DFT results

the gas-phase reaction Al(N(CH3)2)2Cl → Al(N(CH3)2)Cl + N(CH3)2; rev-vdW-DF2//PBE0-D3(BJ) (remark: not checked against measurements); reaction enthalpy at 298 K 351.9 kJ/mol
As on Ga's site near the interface of Al2O3 on As-terminated In0.5Ga0.5As(001), 2.2 Å into the In0.5Ga0.5As from interface 2, the lower As-terminated (001) face of In0.5Ga0.5As against Al2O3, at a site bonded to 4 As; r2SCAN (remark: one site in one model; the same calculation in HSE06 missed its lab check); E(+1/0) − EV, with EV of In0.5Ga0.5As 0.10 eV
amorphous SiO2 with 4.1 OH per nm², reaction O-H* + HfCpCl3 → O-Hf(C5H5)Cl2* + HCl (HfCpCl3 = trichloro(cyclopentadienyl)hafnium) at a full inhibitor layer of (dimethylamino)trimethylsilane (bound by SiMe3(NMe2) + H* → SiC3H9* + C2H7N; 2.8 per nm²), 1.45 nm² cell, gas at 10 Pa; transition-state theory on ωB97M-V//r²SCAN+rVV10 (remark: not checked against measurements; one patch of a glass that a learned potential made; the slab has a lower form; with estimated vibrations); log10 of net reaction events per site per second at 150 °C, disregarding competing reactions -18.3; log10 of net reaction events per site per second at 250 °C, disregarding competing reactions -15.3; log10 of net reaction events per site per second at 350 °C, disregarding competing reactions -13.2
oxidation of Ge(OH)3–SiH3 (SiGe model cluster) at the Ge–Si bond by CH3COOOH(aq), 3 further explicit waters, etchant at 1 mol/L, multistep oxidation; ωB97M-V/SMD//B3LYP-D4 (remark: this method missed its lab check; in ωB97M-V/SMD it lies below a neighboring minimum, so is no barrier from that side); Gibbs free energy change from the isolated reactants to transition state 3 (germanium–silicon bond scission) at 25 °C 69.5 kJ/mol
zinc-blende GeSi (F-43m), Br on Ge's site, ordered model, charge +1, no free-carrier scattering, 1e20 defects/cm³; HSE06 (partly with r²SCAN force constants) + T-matrix and Boltzmann transport (remark: the same calculation in r2SCAN missed its lab check on dopants that give free carriers; rough, as its electronic state depends on the k-points; the real, disordered material conducts heat much less well; rough, as an atom is too loosely held to be harmonic); mean defect scattering rate of 0.5 THz phonons 0.074 ns⁻¹; mean defect scattering rate of 1 THz phonons 1.4 ns⁻¹; mean defect scattering rate of 1.5 THz phonons 27 ns⁻¹; mean defect scattering rate of 2 THz phonons 110 ns⁻¹; mean defect scattering rate of 3 THz phonons 96 ns⁻¹; mean defect scattering rate of 4 THz phonons 100 ns⁻¹
clean Ru(0001), reaction HfI4 → HfI3* + I*, 1.01 nm² cell, gas at 10 Pa; transition-state theory on optB88-vdW//r²SCAN+rVV10 (remark: r2SCAN+rVV10 missed its lab check on sticking probabilities; other bonds change too); activation energy for reaction out of the adsorbed state from the Arrhenius equation at 250 °C 0.04 eV; log10 of the forward rate constant from the adsorbed state (s⁻¹) at 250 °C 11.8; log10(k_−1/s⁻¹) for the reverse step at 250 °C 11.7; log10 of the forward rate per site in s⁻¹ at 250 °C, ignoring the reverse reaction 3.9
cleavage of the Si–N bond in the silicon nitride model cluster Si(NH2)3-N(SiH3)2 by aqueous OH⁻ in the presence of N(CH3)4⁺, 3 further explicit waters, etchant at 1 mol/L, its parts already together, associative path; ωB97M-V/SMD//B3LYP-D4 (remark: this method missed its lab check; ωB97M-V's Si-N barriers are far below those from measured etch rates); gas-phase electronic contribution to ΔG‡ at 25 °C -39.2 kJ/mol; continuum solvation component of the Gibbs free energy barrier at 25 °C 15.1 kJ/mol; ZPE correction to the activation free energy at 25 °C 21.3 kJ/mol; thermal enthalpy term ΔH‡_therm of the Gibbs energy of activation at 25 °C -5.3 kJ/mol; −TΔS‡ at 25 °C 65.2 kJ/mol
Bi adatom on a free-standing 1H-WSe2 monolayer containing a single top-layer Se vacancy; rev-vdW-DF2 on r²SCAN+rVV10 geometries (remark: the same calculation in r2SCAN+rVV10 missed its lab check); Eb at the lowest-energy site, relative to the free atom (positive = bound) 2.99 eV; penetration transition-state energy vs. free atom 4.42 eV; relative energy of the deepest site (zero: adatom on pristine sheet) -2.66 eV; ΔETS for passing through the sheet (ref. adatom on pristine sheet) 4.75 eV
aqueous cleavage of the Si-B bond of SiH2(OH)-BH3⁻ (a cluster model of boron-doped silicon) by HF2⁻, 3 further explicit waters, etchant at 1 mol/L, direct path with no adduct; ωB97M-V/C-PCM//B3LYP-D4 (remark: this method missed its lab check; the change with temperature is unreliable; continuum solvation is poor at so high a charge); log10 of the Eyring rate constant per bond (s⁻¹) at 80 °C and 1 M etchant -6.8
tetragonal (P42/nmc) ZrO2 with Ti on 6.25% of the cation sites, stress-free, one quasi-random Zr30Ti2O64 cell; r²SCAN+rVV10 (remark: this method missed its lab check); relative energy (polar Pca2_1 phase = 0) 17.7 meV per formula unit
cleavage of chlorine from surface-bound SiH2Cl2, with SiH2Cl and Cl both staying adsorbed, on TaSi2(10-12) terminated by silicon; rev-vdW-DF2 (remark: not checked against measurements); energy of reaction with all species adsorbed separately -0.64 eV
amorphous InGaZnO_x (In/Ga/Zn molar ratio 4/1/1), In atom (bonded to 5 O; 3.29 Å from the defect) at an O vacancy holding one H (charge +1; as H on metal; the missing O was bonded to 2 In and 1 Ga; nearest metals In at 2.0 Å, In at 2.2 Å, Ga at 2.9 Å, In at 3.3 Å and In at 3.9 Å); r2SCAN (remark: such values missed their lab check, which had only other elements; a learned potential made the glass; includes a lasting rearrangement of the glass); ¹¹⁵In nuclear quadrupole coupling constant (C_Q) 119 MHz; electric-field-gradient (EFG) asymmetry η 0.80